Q: What does r²SCAN+rVV10 give for a (1 1 1)-oriented surface of K2PtCl6-type Rb<sub>2</sub>WCl<sub>6</sub> (thickness t = 11.4 Å)?
A: The WF is 4.08 eV.